We ran r²SCAN+rVV10 with HSE06 band edges on Cd vacancy in Cd4Te3S (Pmn21) (site 4b at 0.23 0.68 0.0, in the growth that favours it most) (remark: further charges may be stable) and found that its E<sub>form</sub> (E<sub>F</sub> at midgap) is 1.43 eV.
We ran r²SCAN with HSE06 band edges on a Se<sub>Ga</sub> center in Ga<sub>2</sub>GeSe (#122) and found that its PL FWHM (300 K, electron capture, initial charge 0) is 0.23 eV.
We ran r²SCAN with HSE06 band edges on a Eu<sub>Zn</sub> center in calcite-type ZnCO<sub>3</sub> (in the growth that favours it most) and found that its charge-state +1 formation energy (E<sub>F</sub> at the VB maximum) is -1.64 eV and its charge-state 0 formation energy (E<sub>F</sub> at the VB maximum) is 1.34 eV.
We ran r2SCAN on the (10-11) surface of MgMoN2 (P63/mmc) (ending in Mo over N, from the bulk band edges) and found that its electron affinity (EA) is 2.82 eV.